Calculated properties

Within N12-SX, BiSeO [I4/mmm] (under 6 GPa) is found to have a calculated minimum direct energy gap of 1.450 eV.